The reaction GeH4(g) + Cl* → H* + GeH3Cl(g) (exchange with a surface group; the two bonds swap partners) at a surface Si atom on Cl-passivated Si(111) (1.15 nm² cell) was studied in HSE06-D3(BJ)//r²SCAN+rVV10 with a ωB97M-V cluster correction (remark: not checked against measurements), where its adsorption energy before reaction (negative if bound) equals -0.18 eV, its reaction energy (from the separated reactants to the separated products) equals 0.24 eV, its reaction energy (from the separated reactants to the adsorbed products, before desorption) equals -0.05 eV and its desorption energy of the gaseous product equals 0.30 eV.
Within HSE06-D3(BJ)//r²SCAN+rVV10, the reaction O-H* + Si(OEt)4 → O-Si(OEt)3* + EtOH (first ligand exchange) on alpha-cristobalite SiO2 (101) surface, single silanol coverage 4.9 /nm² (1.63 nm² cell) (remark: not checked against measurements) is found to have an adsorption energy before reaction (negative if bound) of -1.36 eV, a reaction energy (from the separated reactants to the separated products) of -1.00 eV, a reaction energy (from the separated reactants to the separated products, at the best site found) of -1.17 eV, a reaction energy (from the separated reactants to the adsorbed products, before desorption) of -1.52 eV and a desorption energy of the gaseous product of 0.51 eV.